Simulation summary

We ran Stillinger-Weber (force field) on ordered Hg0.75Zn0.25S0.75Se0.25 (Pm, monoclinic) and found that its lowest optical phonon frequency at Γ (imaginary shown as negative) is 56.36 1/cm.

When VFeC (P3m1) (at 8 GPa) is calculated with GGA-PBE, the magnetic moment is 0.3 Bohr magnetons per atom.

When F6LiMnV (P4_2nm, tetragonal) is calculated with HSE, the max. atomic spin moment m_s is 4.634 μB.

We ran LDA on ordered ZnSe0.75Te0.25 (Cm, monoclinic) (+1% uniaxial strain along [010]) and found that its volume is 23 Å3/atom.